DFT results

We ran MACE-MPA-0 (machine-learned potential) on TiNi2P2 [P-3m1] and found that its arithmetic mean of the Voigt and Reuss shear moduli is 68.83 GPa, its E_Hill is 178.4 GPa, its elastic modulus C11 is 231.4 GPa, its elastic modulus C12 is 106.0 GPa, its elastic modulus C13 is 96.44 GPa and its elastic modulus C33 is 253.1 GPa.